{"compound": "TeSeO₄", "space_group": "P4₂/m", "method": "the Bethe-Salpeter equation (on r2SCAN's bands)", "E_b^BSE (lowest singlet exciton) [eV]": 0.676, "energy of the first bright exciton relative to the lowest singlet exciton [meV]": 9, "E(first non-dark singlet) − E(S_1) [meV]": 9, "total oscillator strength per unit volume of the lowest-energy bright exciton [per nm³]": 5.09, "oscillator strength of the first bright exciton along its strongest polarization direction [per nm³]": 15.3, "singlet–triplet exchange splitting of the lowest exciton [meV]": 517.4}
{"compound": "wurtzite InN", "space_group": "P63mc", "system": "temperature: 300, mass of: N, mass: 1.0", "method": "Boltzmann equation in PET-MAD, on a structure that the potential relaxed and DFT didn't, with N's mass set to 1", "phonon ⟨Γ/ω⟩ at 300 K (MLIP, BTE, modified mass for one element) [%]": 0.24, "relative coherence contribution to the lattice thermal conductivity at 300 K (BTE, machine-learned potential, mass of one element modified) [%]": 0.06, "relative contribution of four-phonon processes to the scattering of heat-carrying modes at 300 K, from the Boltzmann transport equation with a machine-learned potential and one element's atomic mass modified [%]": 4.2, "mean free path Λ_50 at which the normalized cumulative κ_lat reaches 0.5 (BTE with an ML potential, one element's mass modified, T = 300 K) [nm]": 429.9}
{"compound": "Ni₅Te₄ (nickel telluride)", "space_group": "I4/m", "method": "DFT-r2SCAN", "calculated density [g/cm3]": 8.15, "signed distance to the hull of all other phases (positive above) [meV atom⁻¹]": 57, "cohesive energy of the solid [eV/atom]": 3.71, "Fermi-level density of states [per eV per atom]": 0.71}
{"compound": "Mn₂AlHf₂N₅ (manganese aluminum hafnium nitride)", "space_group": "R3m", "method": "DFT-r2SCAN", "G [GPa]": 92, "Young's modulus E [GPa]": 238}
{"compound": "NbMoCH", "space_group": "I-4m2", "method": "DFT-r2SCAN", "formation energy [eV/atom]": -0.30}
{"compound": "Ba2Hg(BO3)2", "space_group": "Aea2", "method": "r2SCAN0", "calculated lowest direct bandgap [eV]": 5.41, "calculated density [g/cm3]": 5.14, "signed distance to the hull of all other phases (positive above) [meV atom⁻¹]": 30}
{"compound": "SiB₆As", "space_group": "P-1", "method": "r2SCAN+rVV10", "calculated density [g/cm3]": 3.24, "signed distance to the hull of all other phases (positive above) [meV atom⁻¹]": 21, "cohesive energy of the solid [eV/atom]": 5.87}
{"compound": "wurtzite-derived MgGeN₂", "method": "DFT-r2SCAN", "G [GPa]": 92, "Young's modulus E [GPa]": 232}
{"compound": "(100)-oriented CsZr₄O₄(AsO₄)₃ surface", "space_group": "P-42m", "method": "DFT-r2SCAN", "remark": "may be polar", "surface energy γ [J m⁻²]": 0.59}
{"compound": "PdS", "space_group": "P42/mmc", "method": "DFT-r2SCAN", "G [GPa]": 21, "Young's modulus E [GPa]": 60}
{"compound": "Ti₂V₃C₅ (titanium vanadium carbide)", "space_group": "R-3m", "method": "anisotropic Eliashberg theory in r2SCAN", "anisotropic Eliashberg T_c (r2SCAN, with any spin-orbit correction) [K]": 8.5}
{"compound": "Ba₃Ta₂O₅N₂", "space_group": "Cmc2₁", "system": "gap: own, wavelength: 589, thickness: 500", "method": "r2SCAN with independent particles and r2SCANh's gap, at long wavelengths", "zero-frequency IPA refractive index n(0)": 2.30, "Δn(ω→0) in the IPA": 0.208}
{"compound": "HfTi₂O₆ (hafnium titanium oxide)", "space_group": "Pbcn", "system": "temperature: 300, mass of: Ti, mass: 178.5", "method": "Boltzmann equation in r2SCAN, with Ti's mass set to 178.5", "wave-like tunneling fraction of the lattice thermal conductivity at 300 K from the Boltzmann transport equation in r2SCAN with the mass of one element altered [%]": 27.00, "relative weight of four-phonon processes in the scattering of heat-conducting phonons at 300 K after changing the mass of one atomic species (r2SCAN Boltzmann transport) [%]": 12.0, "mean free path Λ_50 at which the normalized cumulative κ_lat reaches 0.5 (r²SCAN BTE, one element's mass modified, T = 300 K) [nm]": 4.5, "lattice thermal conductivity along the a axis at 300 K from the Boltzmann transport equation in r2SCAN with the atomic mass of one element changed [W/mK]": 2.64, "κ_l,b (300 K, BTE, r2SCAN, mass substitution on one element) [W/mK]": 1.89, "κ_ph ∥ c (300 K, phonon BTE, DFT-r2SCAN, modified mass for one element) [W/mK]": 3.11}
{"compound": "Sc₁₂C₅S₇", "space_group": "P2/m", "method": "DFT-r2SCAN", "G [GPa]": 94, "Young's modulus E [GPa]": 226}
{"compound": "MnGeN₂", "space_group": "I-42d", "system": "temperature: 300", "method": "DFT-r2SCAN", "4ph scattering rate Γ_4ph normalised by the total rate for heat-carrying modes at 300 K (BTE with r2SCAN force constants) [%]": 6.0, "phonon MFP at 50% of cumulative κ_L at 300 K from the Boltzmann transport equation with r2SCAN [nm]": 272.8}
{"compound": "ErWB4", "space_group": "P6/mmm", "method": "DFT-r2SCAN", "phonon MFP at 50% of cumulative κ_L at 300 K from the Boltzmann transport equation with r2SCAN [nm]": 91.1, "4ph scattering rate Γ_4ph normalised by the total rate for heat-carrying modes at 300 K (BTE with r2SCAN force constants) [%]": 9.6}